Zr$_{2}$SnPtS$_{8}$ (#164), vanadium substituting for Pt, 1 of 4 replaced by rev-vdW-DF2 -> net μ$_{spin}$ per cell 1 μ_B, highest spin magnetic moment among all atomic sites 1.135 μ_B
α-SrUO$_{4}$, (11-20)-oriented surface, film thickness 3.9 Å by DFT (PBEsol) -> E$_{vac}$ − E$_{CBM}$ 2.7 eV
SrLaAsSe (R3m), P substituting for Se, 1 in 7 by PET-OMat-S (machine-learned potential) -> ΔE$_{sub}$ 2.1 eV
TiVC (#160), (11-20)-oriented surface, film thickness 4.5 Å by PBEsol+DMFT -> theoretical electronic band gap 0.0 eV
TaRhP (#62), (010)-oriented surface, film thickness 3.7 Å by DFT (r2SCAN) -> density of electronic states g(E) within roughly 0.2 eV on either side of the Fermi level 0.514 states/eV per atom
ordered Cd$_{0.6}$Zn$_{0.4}$S$_{0.4}$Se$_{0.6}$ (#160) by DFT (r2SCAN) -> formation energy -0.8 eV/atom
ZrPtZn (P-62m) by DFT (r2SCAN) -> volume 17 Å³ per atom
LiCdBO3 (P-1), (110) surface, 13.1 Å film by GAM -> theoretical direct band gap 2.557 eV
Ti3Sn (Pm-3m), Lu substituting for Sn, 1 in 8 by PBEsol+SOC -> ΔE$_{sub}$ 2.2 eV
HfZr2CN2 (I4/mmm) by DFT (PBEsol) -> volume 12 Å³ per atom
β-USi2 (P6/mmm), (11-20) surface, 10.0 Å film by mTASK -> density of electronic states g(E) within roughly 0.2 eV on either side of the Fermi level 1.064 states/eV per atom, spin polarisation in the vicinity of the Fermi level 49.98 %, highest spin magnetic moment among all atomic sites 2.498 μ_B
Nb$_{2}$Se$_{3}$ (#156), sheet, 1 layer thick by DFT (r2SCAN) (remark: doubtful) -> electron work function 5.3 eV
Ba$_{2}$Sc$_{2}$Sb$_{2}$P (#139), (100)-oriented surface, film thickness 7.4 Å by DFT (r2SCAN) -> density of electronic states g(E) within roughly 0.2 eV on either side of the Fermi level 0.597 states/eV per atom
MgZr$_{3}$C$_{2}$ (#194), Ar$_{i}^{×}$ center, 36-atom supercell by HISS -> density of electronic states g(E) within roughly 0.4 eV on either side of the Fermi level 0.352 states/eV per atom
BaSrRhH5 (Imm2) by hybrid DFT (HSE06) -> volume 15 Å³ per atom
Ti3AuAl2 (Cmmm), (010) surface, 17.6 Å film by DFT (r2SCAN) -> electron work function 4.2 eV